DFT results

hydroxylated monoclinic HfO$_2$ ($\bar{1}$11) facet with 2.3 terminal OH and 2.3 μ-OH groups per nm², N atom (in C6H18N3Zr; bonded to 2 C and Zr) of reacted Zr(NMe2)4 (split into C6H18N3Zr (on Hf and O) and C2H7N (with H from the slab, with no bond to the surface)), coverage = 0.76/nm2 by r2SCAN ΔSCF on r2SCAN+rVV10 geometries (remark: not checked against measurements; other products may be lower) → core-level N 1s binding-energy shift (relative to N bonded to 2 C and Zr in gaseous Zr(NMe2)4) -0.21 eV, initial-state part of the N 1s shift (relative to N bonded to 2 C and Zr in gaseous Zr(NMe2)4) 0.71 eV, final-state (screening) part of the N 1s shift (relative to N bonded to 2 C and Zr in gaseous Zr(NMe2)4) -0.92 eV
amorphous SiO$_2$ surface at a coverage of 4.1 OH per nm², N atom (in C12H31MoN4; bonded to 2 C and Mo) of reacted Mo(NtBu)2(NMe2)2 (turned into C12H31MoN4 (with H from the slab, on O)), coverage = 0.34/nm2 by PBEsol ΔSCF on r2SCAN+rVV10 geometries (remark: not checked against measurements; one small patch, and a learned potential made the glass; the surface is metastable, as it has a lower form; other products may be lower) → core-level N 1s binding-energy shift (relative to N bonded to 2 C and Mo in gaseous Mo(NtBu)2(NMe2)2) -0.04 eV
bare β-Si3N4(0001), N atom (bonded to 2 H and C, and to Si of the surface) of intact adsorbed aniline, coverage 0.67 per nm² by r2SCAN ΔSCF on r2SCAN+rVV10 geometries (remark: not checked against measurements; the surface is metastable, as it has a lower form) → core-level N 1s binding-energy shift (relative to N bonded to 2 H and C in gaseous aniline) 2.03 eV, initial-state part of the N 1s shift (relative to N bonded to 2 H and C in gaseous aniline) 3.46 eV, final-state (screening) part of the N 1s shift (relative to N bonded to 2 H and C in gaseous aniline) -1.43 eV
bare amorphous InGaZnO4, N atom (bonded to 2 C and Si, and to Zn of the surface) of intact adsorbed SiH3(NMe2), coverage 0.86 per nm² by HSE06 ΔSCF on r2SCAN+rVV10 geometries (remark: not checked against measurements; one small patch, and a learned potential made the glass; at best metastable, as a reacted form is lower) → core-level N 1s binding-energy shift (relative to N bonded to 2 C and Si in gaseous SiH3(NMe2)) 0.24 eV
SiO2 on Si3N4, N atom (bonded to 1 H at 1.01 Å and 2 Si at 1.71 to 1.75 Å; 5.1 Å from the defect's centre; 2.9 Å into the amorphous Si3N4 from the interface) at an N vacancy (charge -1; 5.8 Å into the amorphous Si3N4 from the interface) in a stack by r2SCAN ΔSCF on HSE06 geometries (remark: atoms' shifts narrowly missed their lab check; one small model of the interface) → core-level N 1s binding-energy shift (relative to the mean line inside the amorphous Si3N4 without the defect) 0.24 eV
Si(100)-(2×1), with one H on each dimer atom, N atom (in C2H6N; bonded to 2 C, and to Si of the surface) of the adsorbed product of the step Si-H* + HfCp(NMe2)3 → Si-NMe2* + HfH(C5H5)(NMe2)2, coverage 0.85 per nm² by r2SCAN ΔSCF on r2SCAN+rVV10 geometries (remark: not checked against measurements; the product may have lower forms) → core-level N 1s binding-energy shift (relative to N bonded to 2 C and Hf in gaseous HfCp(NMe2)3) -0.14 eV, initial-state part of the N 1s shift (relative to N bonded to 2 C and Hf in gaseous HfCp(NMe2)3) 1.11 eV, final-state (screening) part of the N 1s shift (relative to N bonded to 2 C and Hf in gaseous HfCp(NMe2)3) -1.25 eV
wurtzite GaN (P6$_3$mc), complex of a P-on-N substitution and interstitial N (P$_{\mathrm{N}}$–N$_{\mathrm{i}}$), charge +1, atom: N with 1 P at 1.74 Å and 3 Ga at 1.97 to 2.05 Å, 1.7 Å from the defect by r2SCAN ΔSCF (remark: such values missed their lab check) → core-level N 1s binding-energy shift (relative to the perfect crystal) 0.96 eV, initial-state part of the N 1s shift (relative to the perfect crystal) 1.05 eV, final-state (screening) part of the N 1s shift (relative to the perfect crystal) -0.09 eV
Si(001)–Si$_4$O$_5$N$_2$ interface, N atom (bonded to 3 Si at 1.71 to 1.75 Å; 2.2 Å from the defect's centre; 0.3 Å into the amorphous Si4O5N2 from the interface) at interstitial H (charge -1; 1.9 Å into the Si from the interface) in a stack by PBEsol ΔSCF on HSE06 geometries (remark: atoms' shifts narrowly missed their lab check; one small model of the interface) → core-level N 1s binding-energy shift (relative to the mean line inside the amorphous Si4O5N2 without the defect) -1.69 eV, initial-state part of the N 1s shift (relative to the mean line inside the amorphous Si4O5N2 without the defect) -0.80 eV, final-state (screening) part of the N 1s shift (relative to the mean line inside the amorphous Si4O5N2 without the defect) -0.89 eV
bare Ru(0001), N atom (bonded to N and O, and to Ru of the surface) of intact adsorbed N2O, coverage 0.99 per nm² by r2SCAN ΔSCF on r2SCAN+rVV10 geometries (remark: not checked against measurements; at best metastable, as a reacted form is lower) → core-level N 1s binding-energy shift (relative to N bonded to N and O in gaseous N2O, after adding the adsorbate-free surface's work function) -8.48 eV, initial-state part of the N 1s shift (relative to N bonded to N and O in gaseous N2O, after adding the adsorbate-free surface's work function) -2.91 eV, final-state (screening) part of the N 1s shift (relative to N bonded to N and O in gaseous N2O, after adding the adsorbate-free surface's work function) -5.57 eV
m-ZrO$_2$, complex of an Al-on-Zr substitution and a N-on-O substitution (Al$_{\mathrm{Zr}}$–N$_{\mathrm{O}}$), charge +2, on the O site with 3 Zr at 2.05 to 2.16 Å, atom: N with 2 O at 1.42 to 1.46 Å, 1 Al at 1.90 Å and 1 Zr at 2.45 Å, part of the defect by HSE06 ΔSCF on r2SCAN geometries (remark: such values missed their lab check) → core-level N 1s binding-energy shift (relative to N on O's site at charge -1) 5.93 eV
4H-SiC (P63mc), F on C's site next to N on C's site, 4H polytype, charge 0, on the C site with 4 Si at 1.89 Å and the C site with 4 Si at 1.88 to 1.90 Å, atom: N with 3 Si at 1.74 to 1.80 Å and 1 F at 2.25 Å, part of the defect by HSE06 ΔSCF on r2SCAN geometries (remark: such values missed their lab check) → core-level N 1s binding-energy shift (relative to N on C's site at charge +1) -2.30 eV
Si$_3$N$_4$/GaN system (polar GaN orientations), N atom (bonded to 3 Ga at 1.84 to 1.85 Å; 0.9 Å into the GaN from the interface at the N face (000-1) of GaN) in a stack by r2SCAN ΔSCF on HSE06 geometries (remark: atoms' shifts narrowly missed their lab check; one small model of the interface) → core-level N 1s binding-energy shift (relative to the mean line inside the GaN) -1.09 eV